- Al2GeTe (I-42d), P on Te's site: the study of a defect (r2SCAN, against HSE06's band edges) defect formation energy for a midgap Fermi level, minimized over the allowed atomic chemical potentials 0.41 eV
- high-temperature BaGeO3, Mg interstitial (Mg_i): the study of a defect (r2SCAN, against HSE06's band edges) defect formation energy for a midgap Fermi level, minimized over the allowed atomic chemical potentials 0.72 eV, interstitial formation energy at mid-gap (elemental reference) -2.70 eV